Within ωB97M-V//ωB97X-D3(BJ), gaseous RuBr3 (name: ruthenium tribromide) is found to have a sextet–quartet electronic energy gap, E(sextet) − E(quartet) of 0.31 eV and an electronic energy of the doublet relative to the quartet of 0.40 eV.

RuCpEt(CO)2 adsorbed on dried amorphous SiO2, with strained, exposed Si and 1.4 free OH per nm² (coverage 0.69 per nm², intact) was studied in r²SCAN+rVV10 (remark: one small patch, and a learned potential made the glass; the surface is metastable, as it has a lower form), where its O-H(surf)···O hydrogen bond length (shortest, H···O) equals 2.03 Å, its largest Δd(Ru-C) on adsorption equals 0.021 Å and its largest change in carbon-carbon bond length on adsorption equals 0.011 Å.